Simulation summary

* amorphous CaMgSi2O6, reaction Ca-O + H2 → Ca-H + H-O of one molecule with one Ca-O bond, at one 2.31 Å bond picked for a low transition state, with the attacked Ca bonded to 6 O, and the leaving O to 1 Si and 2 Ca at angles of 108° and 132° to the bond: r2SCAN+rVV10 (remark: this method missed its lab check on reaction energies; a learned potential made the glass; other bonds change too; the search is unsure in glasses with a metal; the attacked bond doesn't fully break) overall reaction energy from the free gas molecule and guest-free glass to the product (negative if downhill) 0.83 eV
* amorphous Hf2Si2O5N2, reaction Hf-O + HBr → Hf-Br + H-O of one molecule with one Hf-O bond, lowest found in a search over such bonds: r2SCAN on r2SCAN+rVV10 geometries (remark: the same calculation in r2SCAN+rVV10 missed its lab check on reaction energies; a learned potential made the glass; the search is unsure in glasses with a metal; the attacked bond doesn't fully break) overall reaction energy from the free gas molecule and guest-free glass to the product (negative if downhill) -0.84 eV